First-principles data

the gas-phase dissociative ionization e⁻ + GeCl4(PMe3) → GeCl4 + PMe3⁺ + 2 e⁻ was studied in ωB97M-V//ωB97X-D3(BJ) (remark: not checked against measurements), where its thermochemical threshold energy at 0 K equals 8.14 eV.
Within r2SCAN-D4//ωB97X-D3(BJ), the gas-phase dissociative ionization e⁻ + TiF2Cl → TiFCl⁺ + F + 2 e⁻ (remark: not checked against measurements; an electronic state is unsure) is found to have a thermochemical threshold energy at 0 K of 14.27 eV.
the gas-phase dissociative electron attachment e⁻ + GaH3(PMe3) → GaH2(PMe3)⁻ + H was studied in ωB97M-V//ωB97X-D3(BJ) (remark: not checked against measurements), where its thermochemical threshold energy at 0 K equals 2.76 eV.
Rh–O bond cleavage on electron attachment to gas-phase RhO giving O⁻ and neutral Rh was studied in r2SCAN-D4//ωB97X-D3(BJ) (remark: not checked against measurements; a ground state's spin is unsure; an atom's spin-orbit lowering may be too small), where its thermochemical threshold energy at 0 K equals 2.92 eV.
Within PBE0-D3(BJ)//ωB97X-D3(BJ), the gas-phase dissociative ionization e⁻ + InF(NH2)2 → InF(NH2)⁺ + NH2 + 2 e⁻ (remark: not checked against measurements) is found to have a thermochemical threshold energy at 0 K of 10.59 eV.
the gas-phase dissociative ionization e⁻ + RhF2(NH2) → RhF(NH2)⁺ + F + 2 e⁻ was studied in PBE0-D3(BJ)//ωB97X-D3(BJ) (remark: not checked against measurements; a ground state's spin is unsure), where its thermochemical threshold energy at 0 K equals 12.46 eV.
Within B2GP-PLYP-D3(BJ)//ωB97X-D3(BJ), the gas-phase dissociative electron attachment e⁻ + TeCl(NHMe) → Te(NHMe)⁻ + Cl (remark: not checked against measurements) is found to have a thermochemical threshold energy at 0 K of 1.20 eV.
Within r2SCAN-D4//ωB97X-D3(BJ), the dissociative attachment of a free electron to CrO2(NH2)2 (gas phase, products CrO(NH2)2⁻ and O) (remark: not checked against measurements; the double hybrid and the other functionals disagree; a structure keeps a stray imaginary mode) is found to have a thermochemical threshold energy at 0 K of 4.43 eV.
Within CCSD(T)//ωB97X-D3(BJ), the gas-phase dissociative ionization e⁻ + Nb(NtBu)H → Nb(NtBu)⁺ + H + 2 e⁻ (remark: not checked against measurements; some of this molecule's thresholds have a large triples correction) is found to have a thermochemical threshold energy at 0 K of 9.32 eV.
dissociative ionization of gaseous Zr(SiCl3)Cl3 into Zr(SiCl3)Cl2 + Cl⁺ + 2 e⁻ by electron impact was studied in B2GP-PLYP-D3(BJ)//ωB97X-D3(BJ) (remark: not checked against measurements), where its thermochemical threshold energy at 0 K equals 17.49 eV.
the gas-phase dissociative electron attachment e⁻ + Zr(CH2tBu)Cl3 → ZrCl3⁻ + CH2tBu was studied in ωB97M-V//ωB97X-D3(BJ) (remark: not checked against measurements; a ground state's spin is unsure), where its thermochemical threshold energy at 0 K equals 1.48 eV.
the gas-phase ion-pair formation e⁻ + WOCl4(NHMe2) → WOCl4⁻ + HNMe2⁺ + e⁻ was studied in B2GP-PLYP-D3(BJ)//ωB97X-D3(BJ) (remark: not checked against measurements), where its thermochemical threshold energy at 0 K equals 5.84 eV.
Within B2GP-PLYP-D3(BJ)//ωB97X-D3(BJ), the gas-phase dissociative ionization e⁻ + Si(vinyl)F2 → SiF2 + C2H3⁺ + 2 e⁻ (remark: not checked against measurements) is found to have a thermochemical threshold energy at 0 K of 10.72 eV.
the gas-phase dissociative electron attachment e⁻ + Ga(OAc)2 → Ga(OAc) + OAc⁻ was studied in ωB97M-V//ωB97X-D3(BJ) (remark: not checked against measurements), where its thermochemical threshold energy at 0 K equals -0.93 eV.
Within ωB97M-V//ωB97X-D3(BJ), the gas-phase dissociative electron attachment e⁻ + i-C3F7OCH3 → (CF3)2CFOCH2⁻ (rearranged) + H (parent molecule: heptafluoroisopropyl methyl ether) (remark: not checked against measurements) is found to have a thermochemical threshold energy at 0 K of 1.54 eV.
non-resonant production of the Rh⁺/F⁻ ion pair by electron impact on gaseous RhF was studied in r2SCAN-D4//ωB97X-D3(BJ) (remark: not checked against measurements; an electronic state is unsure; an atom's spin-orbit lowering may be too small), where its thermochemical threshold energy at 0 K equals 8.45 eV.